First-principles data

* unterminated diamond(100) (2×1) with symmetric surface dimers, etch step F2(g) → 2 F (each on 1 C) (F2 breaking its F-F bond), supercell cross-section 1.01 nm²: HSE06-D3(BJ)//r2SCAN+rVV10 (remark: its k-points omit Γ, so the gap may be too wide; r2SCAN+rVV10's magnetism here may be an artefact) theoretical thin-slab energy gap before the reaction step, taking surface states into account 2.64 eV, slab HOMO energy vs. vacuum before the reaction step -6.36 eV, vacuum-referenced lowest unoccupied eigenvalue of the slab prior to the step -3.73 eV, theoretical thin-slab band gap including surface states with the products adsorbed 2.73 eV